{"compound": "full-Heusler MnPd₂Sb", "method": "r²SCAN", "mean Bader basin volume (Pd) [Å³]": 17.8, "mean Bader basin volume (Mn) [Å³]": 11.7, "mean Bader basin volume (Sb) [Å³]": 19.4}